First-principles data

When the (101̄0) surface of Ba₃InCl₃F₆ (P6₃/m) (Cl-terminated, with Ba and 2 F beneath) is calculated with r2SCAN, the half the trace of the surface stress tensor (tensile positive) is 0.5 N/m.

When the (110) surface of Mg₂Ir₅GeB₂ (P4/mbm) (terminated by a half layer of Ge, with MgIr₂ beneath) is calculated with r2SCAN, the half the trace of the surface stress tensor (tensile positive) is 2.8 N/m.

We ran r²SCAN+rVV10 on the (101̄0) surface of CaCuBi (P6₃/mmc) (terminated by a half layer of Ca, with CuBi beneath) and found that its half the trace of the surface stress tensor (tensile positive) is -0.1 N/m.

When the (100) surface of Zr₂PdSb₃ (P4̄m2) (terminated by a half layer of ZrSb₂, with ZrPdSb beneath) is calculated with r2SCAN, the half the trace of the surface stress tensor (tensile positive) is 1.4 N/m.

We ran r2SCAN on the (101̄0) surface of hafnium indium carbide MAX phase (P6₃/mmc) (terminated by In (out of Hf₂In), with 2 Hf (out of Hf₂In) and 2 C beneath) and found that its half the trace of the surface stress tensor (tensile positive) is 1.6 N/m.

When the (101̄4) surface of SmZnSn (P6₃/mmc) (Zn-terminated, with Sn, Sn, Zn and 4 Sm beneath) is calculated with r2SCAN, the half the trace of the surface stress tensor (tensile positive) is 1.1 N/m.

When the (001) surface of Zr2Ti2N3 (C2/m) (ending in Ti over N) is calculated with r2SCAN, the half the trace of the surface stress tensor (tensile positive) is 1.9 N/m.

When the (101) surface of CuMg₂InS₄ (I4̄2m) (terminated by a half layer of Cu, with S beneath) is calculated with r2SCAN, the half the trace of the surface stress tensor (tensile positive) is -0.2 N/m.

We ran r2SCAN on the (130) surface of SrErCuS₃ (Cmcm) (Cu-terminated, with SrS beneath) (remark: 4f levels left out) and found that its half the trace of the surface stress tensor (tensile positive) is 1.0 N/m.

When the (110) surface of ScTi₂ (Cmcm) (Ti-terminated, with Sc beneath) is calculated with r2SCAN, the half the trace of the surface stress tensor (tensile positive) is 3.4 N/m.

When the (110) surface of Ag2PdIrF8 (P-1) (ending in F over F, F and AgF) is calculated with r2SCAN, the half the trace of the surface stress tensor (tensile positive) is 0.5 N/m.

When the (110) surface of antifluorite dimagnesium carbide (Mg₂C-terminated, with Mg₂C beneath) is calculated with r2SCAN, the half the trace of the surface stress tensor (tensile positive) is 1.1 N/m.

When the (100) surface of Ag₂GeTeS₂ (Imm2) (Ag₂GeTeS₂-terminated, with Ag₂GeTeS₂ beneath) is calculated with r²SCAN+rVV10, the half the trace of the surface stress tensor (tensile positive) is 0.4 N/m.

When the (131) surface of FeNi₅ (Cmmm) (FeNi₅-terminated, with FeNi₅ beneath) is calculated with r2SCAN, the half the trace of the surface stress tensor (tensile positive) is 2.3 N/m.

We ran r2SCAN on the (110) surface of NiPdSi2 (Pmc21) (ending in Si over Si and NiPd) and found that its half the trace of the surface stress tensor (tensile positive) is -0.7 N/m.

We ran r2SCAN on the (20-1) surface of Mg5Zn2 (C2/c) (ending in MgZn over Mg) and found that its half the trace of the surface stress tensor (tensile positive) is 0.5 N/m.

When the (100) surface of Cu₄Mo₅O₁₇ (P1̄) (terminated by a half layer of O, with O, a half layer of O and O beneath) is calculated with r2SCAN, the half the trace of the surface stress tensor (tensile positive) is 0.3 N/m.

We ran r²SCAN+rVV10 on the (100) surface of LaYSe₃ (Pnma) (Se-terminated, with Se and La beneath) and found that its half the trace of the surface stress tensor (tensile positive) is 1.8 N/m.

When the (001) surface of Bi3O2Se3 (I4/mmm) (ending in Se over Bi) is calculated with r²SCAN+rVV10, the half the trace of the surface stress tensor (tensile positive) is 0.6 N/m.

When the (100) surface of Cd₂Ge₂As₃P (C2) (terminated by a half layer of As, with CdGe beneath) is calculated with r²SCAN+rVV10, the half the trace of the surface stress tensor (tensile positive) is 1.3 N/m.

We ran r2SCAN on the (010) surface of Sr₂Ag₃Au (Cm) (Sr₂Ag₃Au-terminated, with Sr₂Ag₃Au beneath) and found that its half the trace of the surface stress tensor (tensile positive) is 0.5 N/m.

We ran r2SCAN on the (100) surface of Ni₂ZnGe (Fm3̄m) (terminated by a half layer of Ni, with ZnGe beneath) and found that its half the trace of the surface stress tensor (tensile positive) is 1.3 N/m.

When the (010) surface of Y₃Co (Pnma) (Y-terminated, with YCo beneath) is calculated with r2SCAN, the half the trace of the surface stress tensor (tensile positive) is 0.7 N/m.

When the (100) surface of MnPd₅S (P4/mmm) (terminated by a half layer of MnPd₂, with Pd₃S beneath) is calculated with r2SCAN, the half the trace of the surface stress tensor (tensile positive) is 1.3 N/m.

When the (101) surface of BaLa2Ta2N6 (I4/mmm) (ending in half a plane of Ba over N) is calculated with r2SCAN, the half the trace of the surface stress tensor (tensile positive) is 1.9 N/m.

We ran r2SCAN on the (201) surface of nickel disilicide (NiSi₂) (Cmce) (Si-terminated, with Ni₂Si₂ beneath) and found that its half the trace of the surface stress tensor (tensile positive) is 3.5 N/m.

When the (110) surface of LaNiBi (F4̄3m) (LaNiBi-terminated, with LaNiBi beneath) is calculated with r2SCAN, the half the trace of the surface stress tensor (tensile positive) is 1.0 N/m.

We ran r2SCAN on the (001) surface of Cd₂GeP₄ (Pnma) (terminated by 2 P, with 2 Cd beneath) and found that its half the trace of the surface stress tensor (tensile positive) is 0.2 N/m.

We ran r2SCAN on the (100) surface of YbPdGa (Pnma) (Yb-terminated, with Ga beneath) and found that its half the trace of the surface stress tensor (tensile positive) is 1.0 N/m.

We ran r²SCAN+rVV10 on the (201) surface of potassium tritelluride (K₂Te₃) (Pnma) (terminated by 2 Te, with Te beneath) and found that its half the trace of the surface stress tensor (tensile positive) is 0.1 N/m.

We ran r²SCAN+rVV10 on the (110) surface of PbLa3I3 (I4132) (ending in half a plane of La2I4 over PbLa3I3) and found that its half the trace of the surface stress tensor (tensile positive) is 0.2 N/m.

We ran r2SCAN on the (111) surface of iron trialuminide (FeAl₃) (P4₂/mnm) (terminated by a half layer of Al, with Al beneath) and found that its half the trace of the surface stress tensor (tensile positive) is 1.8 N/m.